Simulation summary

* α-cristobalite SiO2(101) surface with 4.9 single silanol groups/nm², reaction O-H* + [Cu(iPr-amd)]2 → O-Cu2(iPr-amd)* + HiPr-amd (first ligand exchange; iPr-amd = N,N'-diisopropylacetamidinato), computational cell spanning 1.63 nm^2: rev-vdW-DF2//r2SCAN+rVV10 (remark: r2SCAN+rVV10 missed its lab check on barriers) activation barrier (from the adsorbed state) 0.45 eV, transition-state energy (relative to the separated reactants) -1.09 eV, reverse barrier (from the adsorbed products) 0.04 eV, overall barrier (largest rise from any state to a later one, desorption included) 1.69 eV